{"compound": "hexagonal La(OH)3", "space_group": "P63/m", "method": "G0W0 with spin-orbit coupling", "theoretical band gap E_g [eV]": 6.49}
{"compound": "ScPt2Si", "space_group": "Pnma", "method": "r2SCAN", "theoretical band gap E_g [eV]": 0.00}
{"compound": "Cs2Cd2S3", "space_group": "C2/m", "method": "HSE06", "cell volume per atom [A^3/atom]": 32.2}
{"compound": "hexagonal Mn3Ge", "space_group": "P63/mmc", "method": "r2SCAN+DMFT at 600 K with a fixed double counting, paramagnetic, from the conductivity under 0.5 eV", "plasma energy ħω_p from σ_1(ω) below 0.5 eV in dynamical mean-field theory [eV]": 3.68}
{"compound": "magnesium molybdenum nitride (Mg3MoN4)", "space_group": "Pmn21", "method": "r2SCAN", "cell volume per atom [A^3/atom]": 12.8}
{"compound": "Cu2SiTe2S", "space_group": "Imm2", "method": "r2SCAN", "rigidity modulus [GPa]": 27, "Young's modulus E [GPa]": 72}
{"compound": "Ba2Zn2Sb2O", "space_group": "P63/mmc", "method": "AMSET without the carriers' screening of phonons (r2SCAN's bands fitted to HSE06's, with spin-orbit coupling)", "Fröhlich scattering fraction for holes in the impurity-free crystal at 600 K [%]": 99, "ratio of the maximum p-type power factor along the best axis to the worst-axis power factor at the same carrier concentration (AMSET, 600 K)": 2.8, "p-type PF_max (AMSET, best axis, 600 K) [μW/(cm K²)]": 9.1, "p-type conductivity at p = 10¹⁹ cm⁻³ and 600 K (AMSET) [S/cm]": 82, "AMSET carrier mobility at a p-type doping level of 10¹⁹ cm⁻³ and T = 600 K [cm²/Vs]": 51}
{"compound": "potassium silver iodide (K5AgI4)", "space_group": "I4/mmm", "method": "r2SCAN+rVV10", "formation energy per atom [eV per atom]": -1.29}
{"compound": "CuBe2GaSe4", "space_group": "I-42m", "method": "BSE on r2SCAN", "Be K-edge linear dichroism [Mb]": 4.80, "Bethe-Salpeter exciton binding energy E_b of the first Be 1s absorption peak [eV]": 0.2}
{"compound": "thallium tantalum selenide (TlTaSe3)", "space_group": "Pnma", "method": "r2SCAN+rVV10", "max. principal κ_L (300 K, BTE, r2SCAN) [W m-1 K-1]": 1.75}
{"compound": "In2C4As2N2H16S7", "space_group": "C2/c", "method": "r2SCAN+rVV10", "density [g cm⁻³]": 2.55, "ΔE vs. competing phases [meV/atom]": 33, "cohesive energy [eV per atom]": 3.67}
{"compound": "(210) Sb2OTe2 surface", "space_group": "P4/nmm", "method": "r2SCAN+rVV10", "remark": "perhaps lowered by a distortion", "surface energy γ [J/m²]": 0.18}
{"compound": "osmium germanide (Os2Ge3)", "space_group": "Pbcn", "method": "r2SCAN", "density [g cm⁻³]": 12.90, "ΔE vs. competing phases [meV/atom]": -4, "cohesive energy [eV per atom]": 5.63, "measured": "density = 12.82 g/cm³ (orthorhombic Ru2Ge3 type, X-ray density)"}
{"compound": "titanium platinum nitride (Ti3PtN)", "space_group": "R-3c", "system": "(01-12) facet", "method": "r2SCAN", "surface energy γ [J/m²]": 2.31}
{"compound": "Bi2Te", "space_group": "P-3m1", "method": "r2SCAN+rVV10", "density [g cm⁻³]": 8.63, "ΔE vs. competing phases [meV/atom]": 5, "cohesive energy [eV per atom]": 2.68, "total density of states (TDOS) at E_F [per eV per atom]": 0.04}
{"compound": "MgIn2Se2S2", "space_group": "R-3m", "method": "r2SCAN+rVV10", "formation energy per atom [eV per atom]": -0.99}
{"compound": "Mg2PbSiP4", "space_group": "I-4", "method": "DD-r2SCANH with spin-orbit coupling", "theoretical band gap E_g [eV]": 1.58}
{"compound": "scandium zirconium nitride (Sc4ZrN5)", "space_group": "Immm", "method": "phonons alone in r2SCAN, at 300 K", "electron MFP at 300 K (r²SCAN, incl. SOC correction if any) [nm]": 14.4, "intrinsic (phonon-limited) resistivity ρ at 300 K [uOhm cm]": 15.89}
{"compound": "La3Cu2Sn7", "space_group": "Cmmm", "method": "Meep, on r2SCAN", "193 nm extinction ratio as a wire-grid polarizer [dB]": 12.1, "WGP transmission T (λ = 193 nm) [%]": 29}
{"compound": "Cu2CdSiTeSe3", "space_group": "Cm", "method": "an optimally tuned hybrid (PBE-based, with a spin-orbit correction)", "theoretical lowest direct band gap minus fundamental band gap from the optimally tuned hybrid [eV]": 0.00}
{"compound": "ordered In0.5Ga1.5O3", "space_group": "Cm", "method": "r2SCANh", "optical dielectric constant": 3.67, "lowest optical phonon frequency at Γ [cm⁻¹]": 91, "highest phonon frequency at Γ with the non-analytical term correction [cm⁻¹]": 796}
{"compound": "Lu4Hf3O12", "space_group": "P-1", "method": "HSE06", "a-axis lattice thermal conductivity at 300 K (BTE, HSE06) [W m-1 K-1]": 3.12, "bb component of the lattice thermal conductivity tensor at 300 K (BTE with HSE06 force constants) [W m-1 K-1]": 3.01, "c-axis κ_l at T = 300 K obtained by solving the BTE at the HSE06 level [W m-1 K-1]": 2.66, "cutoff MFP giving half of the total lattice thermal conductivity at 300 K by the BTE with the HSE06 hybrid functional [nm]": 41.9, "κ_L,avg (300 K, isotopically pure, BTE, HSE06) [W m-1 K-1]": 3.02, "4ph share of the total scattering rate of heat-carrying phonons at 300 K (HSE06 phonon BTE) [%]": 14.1}
{"compound": "strontium palladium nitride (Sr8PdN4)", "space_group": "R-3m", "method": "r2SCAN+rVV10", "density [g cm⁻³]": 4.00, "ΔE vs. competing phases [meV/atom]": 29, "cohesive energy [eV per atom]": 3.70, "total density of states (TDOS) at E_F [per eV per atom]": 0.25}
{"compound": "(010) beta-VTeO4 surface", "method": "r2SCAN", "surface energy γ [J/m²]": 0.42}
{"compound": "ordered Cd0.2Zn0.8S", "space_group": "P3m1", "method": "HSE06", "κ_L along the highest-κ_L direction (BTE, HSE06, 300 K) [W m-1 K-1]": 14.20}
{"compound": "ScSeBr", "space_group": "Pmmn", "method": "a photodiode's simulation (drift-diffusion, with HSE06's gap and AMSET on r2SCAN's bands)", "photodiode cut-off frequency [GHz]": 1.73, "η × f_3dB [GHz]": 1.73, "saturation current density J_sat [A/cm²]": 108.9, "QE (λ = 355 nm) [%]": 100}
{"compound": "yttrium palladium oxide (YPd2O4)", "space_group": "I41/a", "method": "r2SCAN", "density [g cm⁻³]": 7.34, "ΔE vs. competing phases [meV/atom]": -20, "cohesive energy [eV per atom]": 5.18, "total density of states (TDOS) at E_F [per eV per atom]": 0.34}
{"compound": "(10-1) ordered KSb0.5As0.5 surface", "space_group": "P21/c", "method": "r2SCAN+rVV10", "surface energy γ [J/m²]": 0.30}
{"compound": "lithium samarium iron oxide (LiSm2FeO6)", "space_group": "P21/c", "method": "HSE06", "remark": "4f levels left out", "theoretical band gap E_g [eV]": 2.84}
{"compound": "intermetallic PtAg2", "space_group": "P-3m1", "method": "the Boltzmann equation for a metal (r2SCAN, scaled by Ziman's formula, with PBEsol's spin-orbit correction)", "Ziman resistivity ρ_e-ph at T = 77 K (r²SCAN plus SOC correction, if any) [uOhm cm]": 0.83}
{"compound": "zirconium zinc nitride (Zr3ZnN)", "space_group": "Cmcm", "method": "r2SCAN", "relative width of the superconducting gap distribution on the Fermi surface in r2SCAN, with any spin-orbit coupling correction [%]": 62, "clean-limit London penetration depth (r2SCAN, with any spin-orbit correction) [nm]": 74, "intrinsic coherence length ξ_0 (r²SCAN, SOC-corrected where applicable) [nm]": 190, "product λ⟨ω²⟩ of EPC constant and mean square phonon frequency in r2SCAN, with any SOC correction [meV²]": 254, "logarithmic average phonon frequency ω_log [meV]": 16.9}
{"compound": "intermetallic CuZn7", "space_group": "Fm-3m", "method": "r2SCAN", "theoretical band gap E_g [eV]": 0.00}